First-principles data

With HSE06+D3(BJ), we obtain for orthorhombic C₄H₁₆Cl₆N₂Pt [Immm] (under uniaxial strain of -2.4% in the [100] direction) a calculated band gap of 3.5 eV. With PBEsol, we obtain for cubic CsLiLaRuO₆ [F4̄3m] a calculated band gap of 0.0 eV. With GW (G0W0 from r²SCAN), we obtain for triclinic C₁₀H₂₄Cu₂N₄O₈ [P1̄] (P = 8 GPa) (remark: not the ground state) a calculated band gap of 4.1 eV. Calculations on hexagonal Ba₃As₂Sb [P6̄2m] (ε_biax = -3.6% in the (101̄0) plane) with GW (G0W0 from r²SCAN) yield a calculated band gap of 1.0 eV. Calculations on monoclinic CdWSe₄ [P2/c] with HSEsol yield a calculated band gap of 0.0 eV. Calculations on trigonal W₃Cr₃C₂N₄ [P3m1] with HSE06 yield a calculated band gap of 0.0 eV. Calculations on orthorhombic Ba₄YSbS₈ [Cmmm] with SCAN yield a calculated band gap of 0.7 eV. Calculations on monoclinic Ga₂Al₃AsSb₄ [Cm] with HSE06 yield a calculated band gap of 1.2 eV. With r²SCAN+rVV10, we obtain for cubic NbFe₂ [Fd3̄m] a calculated band gap of 0.0 eV. Calculations on monoclinic In₅Ga₃P₄As₄ [Cm] (ε_biax = +0.5% in the (010) plane) with PBEsol yield a calculated band gap of 0.2 eV. With PBE0, we obtain for MgBeZn2Se4 [Ama2] a calculated band gap of 3.6 eV. Calculations on tetragonal Ba₂NbO₄ [I4/mmm] with HSE06 yield a calculated band gap of 0.0 eV. Calculations on cubic SrSnS₃ [Pm3̄m] with r2SCAN yield a calculated band gap of 0.0 eV. With PBE0, we obtain for OsS2 [Pnnm] a calculated band gap of 1.5 eV. Experiment gives OsS2 (Pa-3) an optical gap of 2.0 eV (298 K). With SOGGA11, we obtain for tetragonal Ag₁₂NiIn₃ [P4/mmm] a calculated band gap of 0.0 eV. Calculations on trigonal RbCuInF₆ [P3̄1m] with HLE17 yield a calculated band gap of 0.0 eV. Calculations on tetragonal Pb₂TiSiO₆ [P4/mmm] with DD-r²SCANH yield a calculated band gap of 2.1 eV. With HSE06+D3(BJ), we obtain for trigonal Ta₂MoS₄Se₂ [P3m1] a calculated band gap of 0.0 eV. Calculations on orthorhombic TaNiGa [Cmcm] with HSEsol yield a calculated band gap of 0.0 eV. Calculations on C6H18Cr2N12 [R-3] (-0.8% uniaxial strain along [1-100]) with HSE06 yield a calculated band gap of 4.7 eV. Calculations on monoclinic Mn₂Pd₃Ag₄Au₂ [C2/m] (without spin polarization) with HSE06 (remark: doubtful: it relaxed to a cell whose proportions differ from the given one's by over 8%) yield a calculated band gap of 0.0 eV. Calculations on triclinic CsRb₃Cd₄O₂Se₄ [P1] with evGW@r²SCAN yield a calculated band gap of 2.9 eV. Calculations on TiRu5Al4 [P4/mmm] with HSEsol yield a calculated band gap of 0.0 eV. Calculations on monoclinic Zr₂NbVO₈F₂ [Cm] with HSE12s yield a calculated band gap of 4.9 eV. With HSE06, we obtain for Pb2Cd3SeTe4 [Cm] a calculated band gap of 1.8 eV. With MN15, we obtain for orthorhombic Ga₃Al₂P₄Sb [Imm2] (ε_biax = +1.5% in the (001) plane) a calculated band gap of 2.9 eV. With HSEsol, we obtain for Li3CoC4 [Immm] a calculated band gap of 0.0 eV. With vdW-DF-cx, we obtain for cubic MnSTe [F4̄3m] a calculated band gap of 0.0 eV. With HISS, we obtain for rhombohedral CoPd₂PtS₆ [R3̄] (same cell size and shape as CoPd₂PtSe₆) a calculated band gap of 0.0 eV. With mBJ, we obtain for triclinic CuS₂O₇ [P1̄] (P = 9 GPa) a calculated band gap of 2.9 eV. Calculations on monoclinic Co₃Au₃In₂ [Pm] with r2SCAN yield a calculated band gap of 0.0 eV. With vdW-DF2, we obtain for orthorhombic Ta₄Pd [Fmmm] a calculated band gap of 0.0 eV.